Computed values

DFT (LDA) run on Y₃In (P4/mmm) (remark: without LO-TO splitting) finished: highest-frequency Γ mode without LO–TO splitting = 156 cm^-1
DFT-HSE06 run on NbVPt₃Zn (I4/mmm) finished: average DOS within approximately ±0.4 eV of the Fermi level = 0.359 states/eV per atom, excess enthalpy over a mechanical mixture of P4/mmm V₂Pt₃Zn and P4/mmm Nb₂Pt₃Zn = -6.198 meV atom⁻¹
DFT-PBEsol run on V₃IrRh₂ (C2/m) (remark: without LO-TO splitting) finished: highest-frequency Γ mode without LO–TO splitting = 252 cm^-1
DFT-r2SCAN run on In₂Al₂P₃As (P4̄m2) finished: calculated direct band gap = 1.549 eV